Computed values

According to optB86b-vdW, tetragonal Y₂Te₃ (space group P-4m2) has a formation enthalpy of -1.44 eV atom⁻¹.